{"compound": "Al3As2Sb", "space_group": "P3m1, #156", "system": "+1% (0001) biaxial strain", "method": "MS2", "energy relative to the unstrained structure [meV per atom]": 2.246, "⟨σ∥⟩ (tension positive) [GPa]": 1.454}
{"compound": "Cd2Sn2P3Sb", "space_group": "C2", "system": "+3% biaxial strain in the (010) plane", "method": "DFT-PBEsol", "energy relative to the unstrained structure [meV per atom]": 10.33, "⟨σ∥⟩ (tension positive) [GPa]": 1.988}
{"compound": "SnZnS2", "space_group": "R3m, #160", "system": "(0001) plane strained biaxially by +1.5%, remaining dimensions unchanged", "method": "rev-vdW-DF2", "energy relative to the unstrained structure [meV per atom]": 3.778, "⟨σ∥⟩ (tension positive) [GPa]": 1.626}
{"compound": "Sc3Se2S2", "space_group": "C2/m, #12", "system": "+2% (001) biaxial strain", "method": "MACE-MPA-0 (machine-learned potential)", "energy relative to the unstrained structure [meV per atom]": 7.025, "⟨σ∥⟩ (tension positive) [GPa]": 2.514}
{"compound": "AlAs", "system": "applied [001]–[110] shear of +1.5%", "method": "MS2", "energy relative to the unstrained structure [meV per atom]": 0.927, "tangential stress [GPa]": 0.864}
{"compound": "ScInAlN3", "space_group": "P3m1, #156", "system": "+1% (0001) biaxial strain", "method": "r2SCAN+rVV10", "energy relative to the unstrained structure [meV per atom]": 3.305, "⟨σ∥⟩ (tension positive) [GPa]": 5.023}
{"compound": "ilmenite-type ZnTiO3", "space_group": "R-3", "system": "+2.25% uniaxial strain along [0001]", "method": "DFT (LDA)", "energy relative to the unstrained structure [meV per atom]": 3.300, "uniaxial stress (tension positive) [GPa]": 4.892}
{"compound": "hexagonal ZnTe", "space_group": "P6_3mc, #186", "system": "applied [1-100]–[11-20] shear of +5.4%", "method": "DFT-PBEsol", "energy relative to the unstrained structure [meV per atom]": 5.962, "tangential stress [GPa]": 1.258}
{"compound": "PbSn5Se6", "space_group": "C2/m, #12", "system": "applied [001]–[010] shear of +3.6%", "method": "DFT-HSE06", "energy relative to the unstrained structure [meV per atom]": 3.710, "tangential stress [GPa]": 1.203}
{"compound": "CsCaP", "space_group": "P4/nmm, #129", "system": "+0.5% (001) biaxial strain", "method": "DFT-PBEsol", "energy relative to the unstrained structure [meV per atom]": 0.231, "⟨σ∥⟩ (tension positive) [GPa]": 0.222}
{"compound": "delafossite AgGaO2", "space_group": "R-3m, #166", "system": "ε_[11-20] = +2%, uniaxial", "method": "DFT (LDA)", "energy relative to the unstrained structure [meV per atom]": 2.962, "uniaxial stress (tension positive) [GPa]": 4.141}
{"compound": "SnSi7", "space_group": "I-42m, #121", "system": "-1% (001) biaxial strain", "method": "DFT-PBEsol", "energy relative to the unstrained structure [meV per atom]": 2.072, "⟨σ∥⟩ (tension positive) [GPa]": -1.538}
{"compound": "SnSi2", "space_group": "P3m1, #156", "system": "+3.6% (0001) biaxial strain", "method": "SevenNet-0 (machine-learned potential)", "energy relative to the unstrained structure [meV per atom]": 18.77, "⟨σ∥⟩ (tension positive) [GPa]": 3.123}
{"compound": "alpha-quartz GeO2", "space_group": "P3121", "system": "+4.5% shear strain between [1-100] and [11-20]", "method": "MACE-MPA-0+D3(BJ) (machine-learned potential)", "energy relative to the unstrained structure [meV per atom]": 1.863, "tangential stress [GPa]": 0.966}
{"compound": "rutile SnO2", "space_group": "P4_2/mnm, #136", "system": "ε_[001] = +1.2%, uniaxial", "method": "DFT-r2SCAN", "energy relative to the unstrained structure [meV per atom]": 1.675, "uniaxial stress (tension positive) [GPa]": 3.816}
{"compound": "AgIn2PSe2", "space_group": "I-4m2, #119", "system": "-0.5% (001) biaxial strain", "method": "DFT-r2SCAN", "energy relative to the unstrained structure [meV per atom]": 0.255, "⟨σ∥⟩ (tension positive) [GPa]": -0.300}